Simulation summary

C$_{18}$H$_{12}$F$_{4}$ in P$\bar{1}$, #2, uniaxially strained by +1% along [010]; non-SCC DFTB+LJ (tight binding) (remark: doubtful); hole effective mass (harmonic mean over directions): 3.256 mₑ